{"compound": "amorphous HfO2 with 6.7 OH/nm²", "system": "reaction O-H* + ZrCl4 → O-ZrCl3* + HCl at a full inhibitor layer of butanethiol (bound by BuSH + OH* → C4H9S* + H2O; 3.3 per nm²), less one molecule per cell,, 1.19 nm² cell", "method": "r²SCAN+rVV10", "remark": "an unconfirmed saddle; one patch of a glass that a learned potential made", "transition-state Bader charge of the reacting O atom [e]": -1.25, "transition-state Bader charge of the reacting H atom [e]": 0.48, "transition-state Bader charge of the reacting Zr atom [e]": 2.44, "transition-state Bader charge of the reacting Cl atom [e]": -0.58}